Au2CuSn (P-6m2, hexagonal); rev-vdW-DF2; V/N 20.0 Å³ per atom